With rev-vdW-DF2, we obtain for HSi3 (P-3m1, trigonal) (under biaxial strain of -2% in the (0001) plane) a lattice strain Δd/d0 of the (0001) planes of 1.327 %.

Calculations on 3R-CuO2Rh (under biaxial strain of -1.5% in the (0001) plane) with PBEsol yield a lattice strain Δd/d0 of the (0001) planes of 1.227 %.

Calculations on ordered W0.5Mo0.5N (P-3m1, trigonal) (under biaxial strain of +2% in the (0001) plane) with PBE yield a lattice strain Δd/d0 of the (0001) planes of -1.215 %.

With PBE+D3(BJ), we obtain for Ga2TeSe (P-6m2) (-2.4% biaxial strain in the (0001) plane) a lattice strain Δd/d0 of the (0001) planes of 1.619 %.